With PBEsol, we obtain for HfO2: polar orthorhombic HfO2 with 1 C, 1 Ti and 1 H added, and 1 Hf removed, in charge state +1, structure 538b18 an E_rel (start = 0) of -2.08 eV. With PBEsol, we obtain for Si: the Si(001) surface with 1 P and 1 H added, and 3 Si removed, structure a35528 an E_rel (start = 0) of 0.56 eV. With r2SCAN, we obtain for Ge: germanium with 1 B and 1 N added, and 3 Ge removed, in charge state −1, structure 4b4f67 an E_rel (start = 0) of -0.01 eV. With r2SCAN, we obtain for Al2O3: α-Al2O3 with 1 C, 1 N and 1 O added, and 2 Al removed, in charge state −1, structure 50b215 an E_rel (start = 0) of -2.56 eV. With PBEsol, we obtain for SiO2: α-quartz with 2 H added, in charge state +2, structure ed58e4 an E_rel (start = 0) of -0.74 eV. With r2SCAN, we obtain for MoS2: monolayer MoS2 with 2 Mo and 1 Pd added, structure 692ebd an E_rel (start = 0) of -3.75 eV. With r2SCAN, we obtain for MoSe2: monolayer MoSe2 with 1 F, 2 Mo, 1 O and 2 H added, structure 701e43 an E_rel (start = 0) of -1.20 eV. With PBEsol, we obtain for SiC: 4H-SiC with 3 C added, in charge state +1, structure 5bd7b3 an E_rel (start = 0) of -0.45 eV. With PBEsol, we obtain for ZrO2: monoclinic ZrO2 with 3 C and 1 H added, and 2 O removed, in charge state +1, structure 6ccb96 an E_rel (start = 0) of 2.20 eV. Calculations on GaN: the GaN(10−10) surface with 1 B and 2 O added, and 1 N removed, structure 9244f8 with PBEsol yield an E_rel (start = 0) of -0.24 eV.